Computed values

Task: estimate the HSE result for the aluminum–nitrogen complex (Al_Ga–N_i) in wurtzite GaN (space group P6_3mc, no. 186) (charge +2, spin 1/2, about C1 symmetry, nucleus: N with 4 Ga at 1.88 to 1.95 Å, 3.84 Å from the atom with the most spin).
Answer: net p spin on the atom (in its PAW sphere) 0.021 electrons

Q: What does B2GP-PLYP-D3(BJ)//ωB97X-D3(BJ) give for the gas-phase dissociative ionization e⁻ + SnH3(NMe2) → SnH2(NMe2)⁺ + H + 2 e⁻ (remark: not checked against measurements)?
A: The thermochemical threshold energy at 0 K is 9.45 eV.

Q: What does r2SCAN+rVV10 give for a surface O atom (bonded to 3 La, and to Si of the adsorbate; 0.5 Å above the adsorbate-free surface's top heavy atom) beside the adsorbed product of the step SiMe3(NMe2) → SiMe3* + NMe2* on bare hexagonal La2O3(0001) (coverage 0.83 per nm²) (remark: the product may have lower forms)?
A: The shortest bond length O-La is 2.61 Å, the longest bond length O-La is 2.65 Å and the bond length O-Si (to the adsorbate) is 1.65 Å.

Q: What does ωB97M-V/SMD//B3LYP-D4 with no outer waters and a literature proton hydration energy give for the aqueous half-reaction [NiF3(H2O)3] + e⁻ ⇌ [NiF3(H2O)3]⁻ (remark: this method missed its lab check; the method's mean absolute error on like measurements is 0.49 V)?
A: The standard reduction potential vs SHE is 2.03 V.

Task: estimate the rev-vdW-DF2//r2SCAN+rVV10 result for the removal of one surface atom as NH3(g) on HCl/AlN(10-10) (6.5 molecules nm⁻² adsorbed on the clean surface) (0.93 nm² cell) (remark: not checked against measurements; an upper bound).
Answer: removal energy (at the easiest site found, with any ligands taken from the surface) 4.43 eV

Task: estimate the DFT-LDA result for Pca2₁ HfO2 with 6.25% La on cation sites, compensated by vacancies on 1.56% of O sites ((111) film at +1% biaxial strain, one quasi-random Hf30La2O63 cell, single domain, axis 1 the long one and 3 along the polarization as counted from fluorite) (remark: not checked against measurements).
Answer: elastic constant C11 363 GPa, elastic constant C22 374 GPa, elastic constant C33 372 GPa, elastic constant C23 127 GPa, elastic constant C13 115 GPa and elastic constant C12 142 GPa

Task: estimate the PBEsol on r2SCAN geometries result for Au_i in amorphous TiN (relaxed from the largest voids, mean over sites) (remark: not checked against measurements; a learned potential made the glass; the glass settled further at some sites).
Answer: solution energy (against bulk Au) 1.25 eV

Task: estimate the r2SCAN+rVV10 result for ZrCl4 adsorbed on Ge(100)-(2×1), with one H on each dimer atom (coverage 0.78 per nm², intact) (remark: not checked against measurements).
Answer: adsorption energy (negative if bound) -0.57 eV

Task: estimate the HSE06 + Boltzmann transport with a constant mean free path result for Ga9Ni13 (space group C2/m, no. 12) (r2SCAN structure, axes b < c < a) (remark: the same calculation in r2SCAN missed its lab check).
Answer: ordinary weak-field Hall coefficient at 295 K (negative if electron-like) (averaged over directions) -0.240 ×10⁻¹⁰ m³/C

Task: estimate the r²SCAN result for germanium on the silicon site (GeSi) in Si2Ta (space group P6_222, no. 180) (remark: not checked against measurements).
Answer: solution energy (against bulk Ge and bulk Si) 0.51 eV

Q: What does r2SCAN with HSE06 band edges give for interstitial Mg in ZnInGaO4 (space group R3m) (in the growth that favours it most, with chemical potentials relative to the elements of -2.87 eV for Mg) (remark: a lower state may be missing; not checked against measurements)?
A: The formation energy with Fermi level at valence band top (charge +2) is -3.13 eV and the formation energy with Fermi level in mid gap is -0.10 eV.

Q: What does LAK ΔSCF on r2SCAN geometries give for an O atom (neighbours Ga at 1.84 Å (which has 4 O), Ga at 1.88 Å (4 O), Ga at 1.90 Å (5 O); 2.46 Å from the defect) at interstitial H (charge -1; as H on metal; nearest metals Ga at 1.6 Å, Ga at 2.1 Å, Ga at 3.0 Å, Ga at 3.1 Å and Zn at 3.3 Å) in amorphous Ga-Zn oxide (Ga:Zn = 5:1) (remark: not checked against measurements; a learned potential made the glass; usually not the lowest form at this charge; includes a lasting rearrangement of the glass; without the cell's charged background, about 0.2 eV higher per unit of positive charge)?
A: The core-level O 1s binding-energy shift (relative to its element's mean in the defect-free film) is -0.22 eV.

Q: What does PBEsol on r2SCAN+rVV10 geometries give for a freestanding (011)-oriented Hf0.5Zr0.5O2 thin film 6 cation layers thick, cut from the ferroelectric orthorhombic Pca2_1 phase (polar axis c, Hf and Zr in alternate planes, bare) (remark: not checked against measurements)?
A: The energy of the crystal that it was cut from relative to the bulk monoclinic (P21/c) phase is 55.2 meV per cation.

Q: What does B2GP-PLYP-D3(BJ)//ωB97X-D3(BJ) give for the gas-phase dissociative ionization e⁻ + MoCl4(NCMe) → MoCl3(NCMe) + Cl⁺ + 2 e⁻ (NCMe: acetonitrile) (remark: not checked against measurements)?
A: The thermochemical threshold energy at 0 K is 16.43 eV.

Q: What does ωB97M-V//ωB97X-D3(BJ) give for the gas-phase dissociative ionization e⁻ + Co(CO)2(NO)(PH3) → Co(CO)2(PH3) + NO⁺ + 2 e⁻ (remark: not checked against measurements; spin-contaminated)?
A: The thermochemical threshold energy at 0 K is 11.04 eV.

Q: What does optB88-vdW//r2SCAN+rVV10 give for the reaction C5H9O2* + H2O → tBuCOOH + OH* at a full inhibitor layer of pivalic acid (bound by tBuCOOH → C5H9O2* + ½ H2; 3.4 per nm²) on Cu (111), bare (1.48 nm² cell) (remark: r2SCAN+rVV10 missed its lab check on layers' densities and losses)?
A: The reaction energy (from the separated reactants to the adsorbed products) is -0.31 eV, the reaction energy (from the separated reactants to the separated products) is 0.77 eV and the desorption energy of the gaseous product is 1.07 eV.